Within DFT-PBEsol, Ni replacing Cu at the (101)[010] STGB in θ-CuAl2 (1 solute atom per 0.92 nm²) (remark: not checked against measurements; a lower structure of the clean boundary exists) is found to have an E_seg,min (from a substitutional site in bulk CuAl2, negative if bound) of -0.10 eV.